Crystal, Space group, Theory, Computed minimum direct band gap [eV]
SrSnTi2O6, "R3, #146", LDA+U, 2.492
SnMg5Se4Te2, "P3m1, #156", HSE, 2.032